{"compound": "monoclinic GaInO4Zn", "space_group": "P2/m", "system": "P atom occupying an O lattice site (P_O), Ga and Zn ordered in rows, charge +2, spin 1/2, on the O site with 2 Ga and 2 Zn at a mean 2.03 Å, about C1 symmetry, nucleus: Ga with 4 O at 1.85 to 2.18 Å and 1 P at 2.32 Å, 2.32 Å from the atom with the most spin", "method": "r²SCAN on HSE06 geometries", "remark": "this charge is never the stable one; the isotropic part lacks core polarization; in a test radical the isotropic part was over 25% off the all-electron value", "⁶⁹Ga isotropic hyperfine coupling [MHz]": 2.52, "⁶⁹Ga anisotropic hyperfine parameter b (A∥ = a + 2b) [MHz]": 7.70}
{"compound": "H-terminated Si(100)-(2×1) (one H per dimer atom)", "system": "C atom (in C4H13N2Si; bonded to 3 H and N; one of 4 alike) of the adsorbed product of the step Si-H* + SiH(NMe2)3 → Si-SiH(NMe2)2* + HNMe2, θ = 0.85 nm⁻²", "method": "r²SCAN ΔSCF on r²SCAN+rVV10 geometries", "remark": "not checked against measurements; the product may have lower forms", "C 1s CLS (ref.: C bonded to 3 H and N in SiH(NMe2)3 gas) [eV]": -1.05, "ΔBE_initial(C 1s) vs. C bonded to 3 H and N in SiH(NMe2)3(g) [eV]": 0.57, "final-state (screening) part of the C 1s shift (relative to C bonded to 3 H and N in gaseous SiH(NMe2)3) [eV]": -1.62}
{"compound": "Ru(CH2CHCHCH2)(PhEt) adsorbed on Ru(0001) precovered with 7.5 NH per nm²", "system": "1.59 nm² cell, PhEt: ethylbenzene", "method": "RPBE//rev-vdW-DF2", "remark": "the same calculation in rev-vdW-DF2 missed its lab check on clean surfaces", "chemisorption or physisorption energy (negative if bound) [eV]": 2.44, "change in adsorption energy relative to the clean surface (positive = weaker binding) [eV]": 2.85}
{"compound": "Co(CO)3(NO) adsorbed on hydroxylated monoclinic ZrO2(-111), with 4.5 bridging OH per nm²", "system": "coverage 0.75 per nm², intact", "method": "HSE06-D3//r²SCAN+rVV10", "remark": "not checked against measurements", "E_slab+ads − E_slab − E_ads,free [eV]": -0.68}
{"compound": "amorphous SiO2 surface bearing 4.1 OH per square nanometre", "system": "etch step (*O)Si(OH)3 + H2O(g) → *OH + Si(OH)4(g) (H2O breaking the last Si-O back bond, with a neighbouring group of the surface as the proton's relay; once the site has reacted with 1 H2O), site with one Si atom initially bonded to four O atoms (1.61, 1.62, 1.63, 1.64 Å), 1.45 nm² surface cell", "method": "ωB97M-V//r²SCAN+rVV10", "remark": "r2SCAN+rVV10 missed its lab check on barriers; one patch of a glass that a learned potential made; one site of one small amorphous model; the surface is metastable, as it has a lower form", "intrinsic barrier from the adsorbed state [eV]": 1.35, "transition-state energy vs. reactants at infinite separation [eV]": 0.76, "reverse activation energy from the adsorbed products [eV]": 1.24, "effective barrier including desorption, defined as the largest rise from any state to a later state [eV]": 1.37}
{"compound": "hydroxylated m-HfO2(-111) with 2.3 terminal and 2.3 bridging OH groups per nm²", "system": "reaction O-H* + MoCl5 → O-MoCl4* + HCl (first ligand exchange), lateral cell area of 1.31 nm²", "method": "r²SCAN+rVV10", "remark": "not checked against measurements; other bonds change too", "reaction energy after desorption of the gaseous product, relative to the separated reactants [eV]": -1.52}
{"compound": "β-Si3N4(0001) with 6.0 NH2 and 6.0 NH per nm²", "system": "intact adsorbed SiCl2, coverage 0.67 per nm²", "method": "r²SCAN on r²SCAN+rVV10 geometries", "remark": "at best metastable, as a reacted form is lower", "E_vac(with adsorbate) − E_vac(without adsorbate) [eV]": 1.27}
{"compound": "Ta((CH3)3CN)(N(CH3)2)2 adsorbed on N-terminated ε-TaN(10-11)", "method": "rev-vdW-DF2", "remark": "this method missed its lab check", "formation energy ΔEf with respect to solid tantalum and gaseous CH4, NH3 and H2 [eV]": 1.71}
{"compound": "RhAl(001)/PbTiO3(001)/RhAl(001) capacitor (P4mm film, Rh-terminated electrodes) under short-circuit boundary conditions", "system": "17 cation-containing layers counted from one interface to the other in the polarization direction, PbO facing the electrodes, RhAl of CsCl type strained into registry with the film, atomically abrupt, monodomain", "method": "r²SCAN+rVV10", "remark": "not checked against measurements; the electrode is strained by up to 7.8%", "out-of-plane polar displacement of cations relative to anions in cation layer 1 [Å]": 0.53, "out-of-plane polar displacement of cations relative to anions in cation layer 2 [Å]": 0.31, "out-of-plane polar displacement of cations relative to anions in cation layer 3 [Å]": 0.46, "out-of-plane polar displacement of cations relative to anions in cation layer 4 [Å]": 0.33, "out-of-plane polar displacement of cations relative to anions in cation layer 5 [Å]": 0.46, "out-of-plane polar displacement of cations relative to anions in cation layer 6 [Å]": 0.33}